{"formula": "α-tungstia", "sg": "P4/ncc", "case": "Li(W) defect, sublattice concentration 1/8", "xc": "HSE06", "remark": "doubtful", "total magnetization of the cell [μB]": 2.999}
{"formula": "C2Hf3Si", "sg": "P63/mmc", "case": "Ge(Si) defect, 12.5% Ge doping", "xc": "r²SCAN+SOC", "electronic density of states near the Fermi level (within about 0.4 eV) [states/eV per atom]": 0.259}
{"formula": "Cd2Sn2PSb3", "sg": "C2", "case": "neutral P vacancy, 32-atom cell", "xc": "HSE06", "calculated E_LUMO − E_HOMO [eV]": 0.000}
{"formula": "UBiTe", "sg": "P4/nmm", "xc": "PBEsol", "a-axis lattice constant [Å]": 4.350, "c-axis length [Å]": 8.918, "observed": "a = 4.434, c = 9.157 Å (ZrSiS type)"}
{"formula": "NOZn2Zr4", "sg": "Amm2", "xc": "LDA", "remark": "doubtful: it includes the strain energy of another functional's geometry", "E_f [eV/atom]": -1.4}
{"formula": "delta′-Ti2N", "sg": "I41/amd", "case": "Ge substituting for Ti, 1 in 20", "xc": "PBEsol", "electronic density of states near the Fermi level (within about 0.4 eV) [states/eV per atom]": 0.549}
{"formula": "indium gallium aluminum nitride (In6GaAlN8)", "sg": "Cm", "case": "neutral V(In) defect (site 6 of 6), 32 atoms per supercell", "xc": "r²SCAN", "total magnetization of the cell [μB]": 3, "largest atomic spin magnetic moment [μB]": 0.680}
{"formula": "TlSe-type InGaTe2", "sg": "I4/mcm", "case": "Mn substituting for In, 1 in 8", "xc": "r²SCAN", "calculated E_LUMO − E_HOMO [eV]": 0.000}
{"formula": "Ag8Al", "sg": "I4/mmm", "xc": "PBEsol", "electronic density of states near the Fermi level (within about 0.4 eV) [states/eV per atom]": 0.282}
{"formula": "lanthanum orthotantalate (101) surface", "sg": "I41/a", "case": "film thickness 4.9 Å", "xc": "r²SCAN", "surface energy γ [J/m^2]": 1.0}
{"formula": "TiGeTe4", "case": "neutral Te-on-Ti antisite in a sheet, 36-atom cell, from the pure elements", "xc": "r²SCAN", "formation energy E_f [eV]": 3.7}
{"formula": "scandium titanium nitride (Sc3Ti5N8)", "sg": "R-3m", "case": "neutral Ti(Sc) defect, 32 atoms per supercell", "xc": "HSE06", "electronic density of states near the Fermi level (within about 0.4 eV) [states/eV per atom]": 0.301}
{"formula": "Se5TeY5 (100) surface", "sg": "C2/m", "case": "film thickness 12.2 Å", "xc": "LDA", "workfunction [eV]": 3.5}
{"formula": "Ca3Ga4Al2 intermetallic", "sg": "C2/m", "case": "neutral V(Ca) defect (12-fold site), 27 atoms per supercell", "xc": "r²SCAN", "mean outward displacement of first-shell atoms from the defect site [Å]": 0.059, "maximum change in position of a host atom [Å]": 0.112}
{"formula": "barium silver nitride (Ba4Ag2N)", "sg": "P21/m", "case": "(010)-oriented surface, film thickness 7.7 Å", "xc": "r²SCAN", "remark": "doubtful: the cells may differ in a second way, such as a distortion that only some of them made, so their differences needn't come from the stated change", "workfunction [eV]": 2.3}
{"formula": "aluminum chloride oxide", "case": "atomically thin sheet", "xc": "MS2", "conduction band minimum below the vacuum level [eV]": 3.5}
{"formula": "copper zinc tin sulphide", "sg": "I-4", "case": "neutral V(Sn) defect, 32 atoms per supercell", "xc": "r²SCAN", "mean outward displacement of first-shell atoms from the defect site [Å]": -0.061, "maximum change in position of a host atom [Å]": 0.169}
{"formula": "ordered HfS1.5Se0.5", "case": "neutral V(Hf) defect (next to 3 S and 3 Se) in a sheet, 36 atoms per supercell", "xc": "PBEsol", "remark": "doubtful: the moment doesn't fit the electron count, so bands are partly filled on this k-mesh", "total magnetization of the cell [μB]": 1.499, "largest atomic spin magnetic moment [μB]": 0.507}
{"formula": "dicopper tin trisulfide (100) surface", "sg": "Cmc21", "case": "film thickness 11.4 Å", "xc": "HSE06", "conduction band minimum below the vacuum level [eV]": 4.3}
{"formula": "TiMnGaC", "sg": "P63mc", "xc": "PBEsol", "a-axis lattice constant [Å]": 2.952, "c-axis length [Å]": 12.50}
{"formula": "TiNbAl intermetallic", "sg": "P63/mmc", "case": "(10-10)-oriented surface, film thickness 7.9 Å", "xc": "WC", "remark": "doubtful", "electronic density of states near the Fermi level (within about 0.2 eV) [states/eV per atom]": 1.047}
{"formula": "MnFeCo3Ni3 intermetallic", "sg": "Pmmm", "case": "Li(Mn) defect, sublattice concentration 1/4", "xc": "r²SCAN", "ΔE_sub [eV]": 1.1}
{"formula": "Co4Ge3Hf2Si", "sg": "Amm2", "xc": "optB88-vdW", "electronic density of states near the Fermi level (within about 0.4 eV) [states/eV per atom]": 0.653}
{"formula": "WFe5Al4 intermetallic", "sg": "P4/mmm", "xc": "PBEsol", "elastic constant C13 [GPa]": 164.8, "elastic constant C33 [GPa]": 313.2, "elastic constant C44 [GPa]": 136.1, "largest atomic spin magnetic moment [μB]": 0.779, "Poisson's ratio (Voigt–Reuss–Hill average)": 0.282, "polycrystalline longitudinal sound velocity [km s⁻¹]": 6.523}
{"formula": "chalcopyrite zinc tin diphosphide", "case": "Zr(Sn) defect, sublattice concentration 1/8", "xc": "LDA", "remark": "doubtful: it includes the strain energy of another functional's geometry", "ΔE_sub [eV]": -0.6}
{"formula": "AgTlI2", "sg": "I4/mcm", "case": "neutral Tl vacancy, 32-atom cell, from the pure elements", "xc": "PBEsol", "formation energy E_f [eV]": 1.5}
{"formula": "rutile vanadium(IV) oxide", "sg": "P42/mnm", "case": "Sn(V) defect, sublattice concentration 1/8", "xc": "PBEsol", "ΔE_sub [eV]": 2.7}
{"formula": "lanthanum palladium nickel boride (LaPdNi3B)", "sg": "P6/mmm", "case": "Mn(Ni) defect, sublattice concentration 1/18", "xc": "PET-OMat-S (machine-learned potential)", "ΔE_sub [eV]": 0.7}
{"formula": "magnesium zinc oxide (Mg2ZnO3)", "sg": "P42/mmc", "case": "Hg(Zn) defect, sublattice concentration 1/8", "xc": "PET-OMat-S (machine-learned potential)", "ΔE_sub [eV]": 2.7}
{"formula": "CdHgOSe", "sg": "Pca21", "case": "(100) surface, 16.7 Å film", "xc": "GAM", "calculated band gap [eV]": 0.3}
{"formula": "Mg8Bi intermetallic", "sg": "I4/mmm", "case": "(110)-oriented surface, film thickness 13.7 Å", "xc": "HSEsol+SOC", "calculated band gap [eV]": 0.0}
{"formula": "MgTiIrPt intermetallic", "sg": "I-4m2", "case": "Pd(Pt) defect, sublattice concentration 1/8", "xc": "HSE06", "ΔE_sub [eV]": 0.7}